DFT results

| crystal | space group | case | method | result |
|---|---|---|---|---|
| As1 Ni1 Sc1(110) slab | F-43m | - | RPBE | Ead of H using RPBE -0.73 eV |
| FeCo7Cu2Te2 | P-3m1 | (0001) surface, slab: large | RPBE | Ead of H using RPBE 0.86 eV; ΔE_CO* (RPBE) 0.14 eV; H adsorption energy minus CO adsorption energy (RPBE) 0.72 eV |